hexagonal Mn3Ge (P63/mmc), -0.75% uniaxial strain along [0001]
functional: LDA (VWN)
net magnetic moment μ: 1.62 Bohr magnetons per atom
experiment: unstrained Mn3Ge (D0_22, I4/mmm): saturation moment per atom = 0.23 μB (298 K, composition Mn3.4Ge)

RuZrSi2 (R-3m, rhombohedral)
functional: PET-OMat-S (machine-learned potential)
remark: without LO-TO splitting
highest phonon wavenumber at q = 0 (without LO–TO splitting): 362 cm⁻¹